[PBEsol] TiYSe (space group P4/nmm, #129) (remark: without LO-TO splitting): highest optical phonon frequency at Γ = 267 1/cm
[N12] Hf2CuGe (space group P4/mmm) (remark: without LO-TO splitting): highest optical phonon frequency at Γ = 210 1/cm
[PET-OMAD-S (machine-learned potential)] Li3SbSe4 (space group I-42m) (remark: without LO-TO splitting): highest optical phonon frequency at Γ = 365 1/cm
[HSE06] PtRhTi (space group Imm2, #44) (remark: without LO-TO splitting): highest optical phonon frequency at Γ = 238 1/cm
[r²SCAN] TaPd5 (space group C2/m) (remark: without LO-TO splitting): highest optical phonon frequency at Γ = 211 1/cm
[PBEsol] Sn2ZnY (space group P4/nmm, #129), biaxially strained by -1% in the (001) plane (remark: without LO-TO splitting): highest optical phonon frequency at Γ = 192 1/cm
[HSE06] ZnHgCd2Te4 (space group P3m1, #156), strained +2.25% in shear between [0001] and [11-20] (remark: without LO-TO splitting): highest optical phonon frequency at Γ = 177 1/cm
[PET-OMAD-S (machine-learned potential)] CuGe2P3 (space group Imm2) (remark: without LO-TO splitting): highest optical phonon frequency at Γ = 389 1/cm
[PBEsol] GaPbIO6 (space group P312), +0.5% biaxial strain in the (0001) plane (remark: without LO-TO splitting): highest optical phonon frequency at Γ = 662 1/cm
[PBEsol] NaCsS2 (space group Imm2, #44) (remark: without LO-TO splitting): highest optical phonon frequency at Γ = 477 1/cm
[HSE06] Ba2CdIn (space group Fm-3m), on the lattice of Ba2ZnIn (remark: without LO-TO splitting): highest optical phonon frequency at Γ = 95 1/cm
[MACE-MPA-0 (machine-learned potential)] Ga2B2AsSb3 (space group R3m) (remark: without LO-TO splitting): highest optical phonon frequency at Γ = 437 1/cm
[r²SCAN+rVV10] Ge2S3Se (space group Pm, #6) (remark: without LO-TO splitting): highest optical phonon frequency at Γ = 380 1/cm
[vdW-DF2] VLiMgO4 (space group Cmcm, #63), at 10 GPa (remark: without LO-TO splitting): highest optical phonon frequency at Γ = 897 1/cm
[PBEsol] ZnMgTe2 (space group Pmc2_1, #26), biaxially strained by +2.4% in the (100) plane (remark: without LO-TO splitting): highest optical phonon frequency at Γ = 249 1/cm
[r²SCAN] InSiCN (space group P3m1, #156) (remark: without LO-TO splitting): highest optical phonon frequency at Γ = 820 1/cm
[PBEsol] LiScSeTe (space group P3m1) (remark: without LO-TO splitting): highest optical phonon frequency at Γ = 368 1/cm
[PET-OMAD-S (machine-learned potential)] LaSbO3 (space group R3m) (remark: without LO-TO splitting): highest optical phonon frequency at Γ = 644 1/cm
[HSE06] Cu5Os (space group Cmmm, #65) (remark: without LO-TO splitting): highest optical phonon frequency at Γ = 235 1/cm
[PBEsol] CrB-type yttrium monosilicide, uniaxial ε_[100] = +1.6%, ε⊥ = 0 (remark: without LO-TO splitting): highest optical phonon frequency at Γ = 344 1/cm
[PBEsol] LaCuAl5 (space group P4/mmm) (remark: without LO-TO splitting): highest optical phonon frequency at Γ = 332 1/cm
[rVV10] TlCdFBr2 (space group P21/m), +1% biaxial strain in the (001) plane, other dimensions held (remark: without LO-TO splitting): highest optical phonon frequency at Γ = 313 1/cm
[PET-MAD-S 1.6 (machine-learned potential)] GaAgFr2F6 (space group Fm-3m, #225), biaxially strained by -1.5% in the (111) plane (remark: without LO-TO splitting): highest optical phonon frequency at Γ = 466 1/cm
[PBEsol] CdZnFe2Ti8 (space group I4/mmm, #139) (remark: without LO-TO splitting): highest optical phonon frequency at Γ = 341 1/cm
[PBEsol] Mo2Ta5 (space group R-3m, #166) (remark: without LO-TO splitting): highest optical phonon frequency at Γ = 221 1/cm
[PBEsol] Mg2BeP2 (space group P3m1) (remark: without LO-TO splitting): highest optical phonon frequency at Γ = 545 1/cm
[r²SCAN] Ni2Ti (space group Fd-3m, #227), under uniaxial strain of -0.8% in the [001] direction (remark: without LO-TO splitting): highest optical phonon frequency at Γ = 415 1/cm
[r²SCAN] Y2In2S (space group R-3m) (remark: without LO-TO splitting): highest optical phonon frequency at Γ = 313 1/cm
[r²SCAN] Zn3Mg2S4Se (space group Imm2, #44) (remark: without LO-TO splitting): highest optical phonon frequency at Γ = 411 1/cm
[MACE-MPA-0 (machine-learned potential)] In3Cu2La (space group P6/mmm, #191) (remark: without LO-TO splitting): highest optical phonon frequency at Γ = 194 1/cm
[r²SCAN] Cu2GeS2Te (space group Imm2), -1% uniaxial strain along [010] (remark: without LO-TO splitting): highest optical phonon frequency at Γ = 375 1/cm
[r²SCAN] B4N2PAs (space group R3m, #160), under uniaxial strain of +2.4% in the [11-20] direction (remark: without LO-TO splitting): highest optical phonon frequency at Γ = 1095 1/cm